Q: What does transition-state theory on rev-vdW-DF2//r2SCAN+rVV10 give for tricarbonyl(trimethylenemethane)ruthenium adsorbed on bare amorphous HfO2 (1.19 nm² cell) (remark: this method missed its lab check on desorption; one patch of a glass that a learned potential made; the adsorbed molecule has a nearly broken bond)?
A: The Ea(molecular desorption, 250 °C) in the Arrhenius rate law is 0.76 eV, the log10[k_des,mol (s⁻¹)] at 150 °C is 9.4, the log10[k_des,mol (s⁻¹)] at 250 °C is 11.2, the log10[k_des,mol (s⁻¹)] at 350 °C is 12.4 and the log10[k_des,mol (s⁻¹)] at 450 °C is 13.2.

Q: What does transition-state theory on rev-vdW-DF2//r2SCAN+rVV10 give for the reaction Ru(acac)3 → C15H20O6Ru* + H* (by C-H scission; Ru(acac)3 = tris(acetylacetonato)ruthenium) at a full inhibitor layer of aniline (bound by aniline → C6H6N* + ½ H2; 1.9 per nm²) on bare (0001) face of ruthenium (1.57 nm² periodic slab, gas held at 10 Pa) (remark: not checked against measurements; assumes that the H is carried off; from a constrained structure, not a true saddle; the top may be a constrained point on the way into the layer; with estimated vibrations)?
A: The log10 of the net rate per site in s⁻¹ at 150 °C, ignoring competing reactions is 0.4, the log10 of the net rate per site in s⁻¹ at 250 °C, ignoring competing reactions is -0.4 and the log10 of the net rate per site in s⁻¹ at 350 °C, ignoring competing reactions is -0.9.

Q: What does transition-state theory on r2SCAN+rVV10 give for the reaction HfCl4 → HfCl3* + Cl* at a full inhibitor layer of FC6H4NH2 (bound by FC6H4NH2 → C6H5NF* + ½ H2; 2.7 per nm²), less one molecule per cell, on bare (110) face of tungsten (1.48 nm² periodic slab, gas held at 10 Pa) (remark: not checked against measurements; from a constrained structure, not a true saddle; with estimated vibrations)?
A: The base-10 logarithm of the reverse rate coefficient in s⁻¹ at 250 °C is 12.6 and the log10 of the reaction probability per impingement at T = 250 °C is 0.0.

Q: What does r2SCAN+rVV10 give for the reaction O-[C3H9Si]* + AlH3(NMe3) → O-AlH2(NMe3)* + [C3H9Si]H (AlH3(NMe3) = trihydrido(trimethylamine)aluminium) at a full inhibitor layer of (dimethylamino)trimethylsilane (bound by SiMe3(NMe2) + H* → SiC3H9* + C2H7N; 2.8 per nm²) on amorphous SiO2 with 4.1 OH/nm² (lateral cell area: 1.45 nm²) (remark: one patch of a glass that a learned potential made; the slab has a lower form)?
A: The transition-state Bader charge of the reacting O atom is -1.70 e, the transition-state Bader charge of the reacting Si atom is 2.96 e, the transition-state Bader charge of the reacting Al atom is 2.39 e and the transition-state Bader charge of the reacting H atom is -0.77 e.

Q: What does optB88-vdW//r2SCAN+rVV10 give for the reaction Si-H* + Mo(NtBu)2(NMe2)2 → Si-NMe2* + MoH(NtBu)2(NMe2) (Mo(NtBu)2(NMe2)2 = bis(tert-butylimido)bis(dimethylamido)molybdenum) on Si(100)-(2×1):H with one H per dimer atom (lateral cell area: 2.36 nm²) (remark: r2SCAN+rVV10 missed its lab check on barriers; a lower path may exist)?
A: The activation energy from the adsorbed state is 0.85 eV and the saddle-point energy relative to the isolated reactants is -0.04 eV.

Q: What does rev-vdW-DF2//r2SCAN+rVV10 give for the reaction [C4H9S]* + Ru(acac)2(CO)2 → [C4H9S]Ru(acac)2(CO)* + CO (Ru(acac)2(CO)2 = bis(acetylacetonato)dicarbonylruthenium) at a full inhibitor layer of butanethiol (bound by BuSH → C4H9S* + ½ H2; 5.6 per nm²), less one molecule per cell, on clean (100)-oriented TiN surface (lateral cell area: 1.78 nm²) (remark: not checked against measurements; a higher saddle may lie on the way; a structure isn't fully relaxed; from a constrained structure, not a true saddle; the products lie above the transition state; the reference layer relaxed to a lower form)?
A: The saddle-point energy relative to the isolated reactants is 3.05 eV.

Q: What does r2SCAN+rVV10 give for bis(acetylacetonato)dicarbonylruthenium adsorbed on amorphous Al2O3 with 7.2 OH/nm² (lateral cell area: 2.22 nm²) (remark: one patch of a glass that a learned potential made; the slab has a lower form)?
A: The Δμ per cell on adsorption (positive for positive end outward) is 0.24 e Å, the vibrational zero-point term in the adsorption energy is 0.08 eV and the harmonic adsorption entropy at 250 °C and 1 bar is -252 J/(mol K).

Task: estimate the optB88-vdW//r2SCAN+rVV10 result for HfCl4 adsorbed on a full inhibitor layer of CF3C2H4SH (bound by CF3C2H4SH → C3H4SF3* + ½ H2; 6.1 per nm²), less one molecule per cell, on bare (111) face of copper (lateral cell area: 1.48 nm²) (remark: not checked against measurements; the reference layer relaxed to a lower form).
Answer: adsorption energy for molecular (undissociated) adsorption, negative if favorable -0.57 eV

Q: What does transition-state theory on rev-vdW-DF2//r2SCAN+rVV10 give for the reaction Ta(NtBu)(NMe2)3 → Ta(NtBu)(NMe2)2* + NMe2* (Ta(NtBu)(NMe2)3 = (tert-butylimido)tris(dimethylamido)tantalum) at a full inhibitor layer of aniline (bound by aniline → C6H6N* + ½ H2; 2.6 per nm²), less one molecule per cell, on bare Mo(110) (1.54 nm² cell, gas at 10 Pa) (remark: not checked against measurements; from a constrained structure, not a true saddle; its electronic state is in doubt; with estimated vibrations)?
A: The activation energy of the reaction from the adsorbed state, from the local Arrhenius slope at 250 °C is 0.45 eV, the log10 k_fwd (k_fwd in s⁻¹, adsorbed reactant) at 250 °C is 5.4 and the log10 of the site-normalised forward rate (s⁻¹) at 250 °C, reverse step neglected is -2.3.

Task: estimate the r2SCAN+rVV10 result for the reaction Ru(tmm)(CO)3 → Ru(tmm)(CO)2* + CO (Ru(tmm)(CO)3 = tricarbonyl(trimethylenemethane)ruthenium) at a full inhibitor layer of pinacolborane (bound by HBpin + H* → BC6H12O2* + H2; 1.7 per nm²), less one molecule per cell, on amorphous Si3N4 surface with 4.3 NH2 nm⁻² and 4.3 NH nm⁻² (lateral cell area: 1.16 nm²) (remark: an unconfirmed saddle; one patch of a glass that a learned potential made; the slab has a lower form).
Answer: r‡(Ru–N) for the reacting atoms 2.81 angstrom and r‡(Ru–C) for the reacting atoms 2.57 angstrom

Q: What does transition-state theory on optB88-vdW//r2SCAN+rVV10 give for the reaction Ru(EtCp)2 → C14H17Ru* + H* (by C-H scission; Ru(EtCp)2 = bis(ethylcyclopentadienyl)ruthenium) at a full inhibitor layer of aniline (bound by aniline + OH* → C6H6N* + H2O; 2.7 per nm²), less one molecule per cell, on amorphous MoO3, OH coverage 4.1 nm⁻² (native MoOx model) (1.46 nm² periodic slab, gas held at 10 Pa) (remark: not checked against measurements; a structure isn't fully relaxed; from a constrained structure, not a true saddle; its electronic state is in doubt; one patch of a glass that a learned potential made; the product can fall back, so it assumes a further step that takes 1 s; with estimated vibrations)?
A: The log10 of the net rate per site in s⁻¹ at 150 °C, ignoring competing reactions is -9.2, the log10 of the net rate per site in s⁻¹ at 250 °C, ignoring competing reactions is -10.0 and the log10 of the net rate per site in s⁻¹ at 350 °C, ignoring competing reactions is -10.6.

Q: What does transition-state theory on optB88-vdW//r2SCAN+rVV10 give for the reaction MoCl5 → MoCl4* + Cl* at a full inhibitor layer of acetylacetone (enol) (bound by Hacac + OH* → C5H7O2* + H2O; 2.5 per nm²), less one molecule per cell, on disordered RuO2/Ru(0001) with 3.8 OH nm⁻², a stand-in for ruthenium's native oxide (1.57 nm² periodic slab, gas held at 10 Pa) (remark: not checked against measurements; a structure isn't fully relaxed; its electronic state is in doubt; one patch of a glass that a learned potential made; the product can fall back, so it assumes a further step that takes 1 s; with estimated vibrations)?
A: The log10 of the net rate per site in s⁻¹ at 250 °C, ignoring competing reactions is 2.0, the log10 of the net rate per site in s⁻¹ at 400 °C, ignoring competing reactions is 1.6 and the log10 of the net rate per site in s⁻¹ at 550 °C, ignoring competing reactions is 0.3.